Simulation summary

Fe$_3$Rh$_3$Si$_2$ [R3m, rhombohedral]
functional: r2SCAN
mean Bader basin volume (Fe): 10.2 Å³
mean Bader basin volume (Rh): 15.6 Å³
mean Bader basin volume (Si): 11.6 Å³

LaCr$_4$C$_4$ [I4/m, tetragonal]
functional: r2SCAN
mean Bader basin volume (La): 17.6 Å³
mean Bader basin volume (Cr): 9.5 Å³
mean Bader basin volume (C): 12.1 Å³

NaAgHgBr$_4$ [Imma, orthorhombic]
functional: r2SCAN+rVV10
mean Bader basin volume (Na): 9.2 Å³
mean Bader basin volume (Ag): 19.8 Å³
mean Bader basin volume (Hg): 27.0 Å³
mean Bader basin volume (Br): 36.6 Å³

SrPdAl$_4$ [Pmma, orthorhombic]
functional: r2SCAN
mean Bader basin volume (Sr): 19.6 Å³
mean Bader basin volume (Pd): 34.9 Å³
mean Bader basin volume (Al): 16.6 Å³